At the PBEsol+DMFT level, TiSiTa$_2$C$_4$ [P2/m] shows a theoretical energy gap of 0.0 eV. According to PET-OMat-S (machine-learned potential), D019 Ti$_3$Sn has a volume of 18 Å^3/atom. According to PET-OMAD-S (machine-learned potential), CaCuBN [P4/nmm] has a lowest Γ-point phonon frequency excluding acoustic modes (imaginary reported as negative) of 128.6 cm⁻¹. According to hybrid DFT (HSE06), AlB$_3$N$_4$ [P$\bar{4}$3m] (ε = -1.5% along [110], all other strain components zero) has a theoretical energy gap of 4.9 eV.